Calculations on platinum palladium silicide (PtPd2Si4) [No. 166] (at 3 GPa) with PBEsol yield a density of states N(E) averaged over approximately E_F ± 0.2 eV of 0.337 states/eV per atom. Calculations on scandium zirconium oxide (Sc4ZrO4) [No. 87] with r2SCAN yield an ab-plane electron-phonon resistivity at 300 K of 46.52 μΩ·cm, a ρ_c (phonon-limited, 300 K) of 79.10 μΩ·cm, an electron-phonon coupling parameter of 0.757 and an average distance an electron travels between collisions at 300 K of 2.731 nm. With PBEsol+DMFT, we obtain for iridium nickel silicide (IrNiSi4) [No. 166] a calculated band gap of 0.00 eV. Calculations on NiSbTe [No. 156] with HSE06 yield a calculated band gap of 0.00 eV.